With DFT-r2SCAN, we obtain for Hf₃Zr₅C₂N₆ [Pm] a formation energy of -1.80 eV/atom. Calculations on a 2D form of SnPbPt₂S₃Se₅ with MS2 (remark: doubtful: it includes the strain energy of another functional's geometry) yield a formation energy of -0.31 eV/atom. Calculations on ScMn₂S₃ [Immm] with PET-OMat-S (machine-learned potential) yield a formation energy of -1.01 eV/atom. Calculations on TiIrSi₂ [Pmc2₁] with PET-OMat-S (machine-learned potential) yield a formation energy of -0.51 eV/atom. Calculations on Sc₂InGaO₆ [R3] with r2SCAN+rVV10 yield a formation energy of -2.93 eV/atom. Calculations on a sheet of beta-InSe [P63/mmc] (1 layer) with r2SCAN+D3(BJ) yield a formation energy of -0.61 eV/atom. With DFT-PBE, we obtain for Y₄Hf₂TiSnO₁₄ [C2/m] a formation energy of -3.28 eV/atom. Calculations on rock-salt TiN [Fm-3m] with DFT-PBEsol (remark: doubtful: it includes the strain energy of another functional's geometry) yield a formation energy of -1.93 eV/atom. Experiment gives TiN (Fm-3m) a formation enthalpy of -337.9 kJ/mol (B1, 298.15 K). Calculations on Ti₅NiBPbSi [Pm] with DFT-PBE (remark: doubtful: it includes the strain energy of another functional's geometry) yield a formation energy of -0.36 eV/atom. With DFT-r2SCAN, we obtain for Ca₃As₂O₈ [R3̄m] a formation energy of -2.50 eV/atom. When Ca3As2O8 (R3c) is measured, the formation enthalpy is -3298.7 kJ/mol (single crystal, 298 K). Calculations on niobium phosphide (NbP) [I4₁md] with PET-MAD-S 1.6 (machine-learned potential) yield a formation energy of -1.11 eV/atom. Calculations on a 2D form of ZrMoS₄ [Pmmn] (thickness 1 layer) with MACE-MPA-0 (machine-learned potential) (remark: doubtful: it includes the strain energy of another functional's geometry) yield a formation energy of -1.06 eV/atom.